HgAl2Te4 (I-42m), (001) surface | r2SCAN+rVV10 | ionisation potential from a semi-local functional 4.98 eV | electron affinity (semilocal DFT) 3.66 eV
orthorhombic indium oxyiodide (Pmmn), (001) surface plane | r2SCAN+rVV10 | ionisation potential from a semi-local functional 5.99 eV | electron affinity (semilocal DFT) 4.36 eV
monoclinic AsBa2NZn (P21/m), (10-1) surface plane | r2SCAN | ionisation potential from a semi-local functional 2.00 eV | electron affinity (semilocal DFT) 1.09 eV
trigonal F18Hg3PbSi2 (P-3), (01-12) surface plane | r2SCAN+rVV10 | ionisation potential from a semi-local functional 9.79 eV | electron affinity (semilocal DFT) 7.02 eV